Formula; Case; Theory; Remark; dTS(H–O) of the bond formed in the reaction [Å]; dTS(Ru–H) of the bond formed in the reaction [Å]; H-H distance at the transition state, for a bond that the reaction breaks [Å]; Lower bound for the imaginary normal-mode frequency of the first-order saddle point [cm^-1]
amorphous SiO2 with 4.1 OH per nm², functionalized through O-H* + Ru(cymene)(chd) → O-Ru(cymene)(chd·H)*, chd = cyclohexadiene; reaction Ru(cymene)(chd·H)* + H2 → RuH(cymene)(chd·H)* + H* (with that H on an atom that held the fragment), 1.45 nm² periodic slab model; r2SCAN+rVV10; "one patch of a glass that a learned potential made; the precursor's own reaction is doubtful; the slab has a lower form"; 1.76; 2.24; 0.78; 345